DFT results

lithium palladium antimonide (LiPd$_{2}$Sb$_{2}$) in P$\bar{6}$m2; r2SCAN meta-GGA; elastic shear modulus: 23 GPa; E-modulus: 64 GPa